Simulation summary

* Ti3Ni3GeSi2(10-10) slab (space group P-62m, hexagonal), 15.8 Å thick layer: LDA (remark: doubtful: it includes the strain energy of another functional's geometry) surface energy γ 3.05 J m-2
* Hf4Ti2OsRu (space group P4/mmm, tetragonal): r2SCAN V/N 18.3 Å³ per atom
* RhCo2Ni2Al5(110) slab (space group P4/mmm, tetragonal), 8.1 Å thick layer: HSE06 density of electronic states g(E) within roughly 0.2 eV on either side of the Fermi level 0.270 states/eV per atom, degree of spin polarisation around EF 6.81 %, largest on-site spin moment 1.611 Bohr magnetons
* BaCoRhGe2(100) slab (space group I-4m2, tetragonal), 6.1 Å thick layer: PBEsol+DMFT maximum long-time d-shell magnetic moment in the paramagnetic phase 0.336 Bohr magnetons, largest unscreened (instantaneous) d-shell local moment 1.452 Bohr magnetons, effective mass enhancement 1.309